Calculated properties

| Crystal | Symmetry | Case | Functional | Remark | Surface energy [J/m2] |
|---|---|---|---|---|---|
| hexagonal Hf2Ti3RhSb3 | P63/mcm | (11-22) surface | DFT (PBEsol) | - | 1.34 |
| FeGa3 | P42/mnm | (111) surface, no spin | DFT (r2SCAN) | may be polar | 1.40 |
| ZnIn2GeN4 | I-4 | (102) surface | r2SCAN+rVV10 | - | 1.90 |
| monoclinic SrLaBi3Nb2O11Te | P21 | (001) surface | DFT (r2SCAN) | - | 0.55 |
| orthorhombic Ti5Ge2N8 | Cmmm | (001) surface | DFT (r2SCAN) | - | 1.30 |
| tetragonal CaIn5Pb2 | P4/mmm | (001) surface | DFT (r2SCAN) | - | 0.30 |
| cubic Fe2Pd | Fd-3m | (100) surface | DFT (r2SCAN) | - | 2.02 |
| tetragonal Li2SrO | P4/nmm | (001) surface | DFT (r2SCAN) | - | 0.47 |
| orthorhombic Cu3Ge | - | (010) surface | DFT (r2SCAN) | - | 1.08 |
| ZrTaB4 | P6/mmm | (10-13) surface | DFT (r2SCAN) | - | 2.66 |
| MgSi2C2 | R-3m | (10-14) surface | DFT (r2SCAN) | - | 1.81 |
| hexagonal BaCa2SbN | P63/mmc | (10-10) surface | DFT (r2SCAN) | may be polar | 1.02 |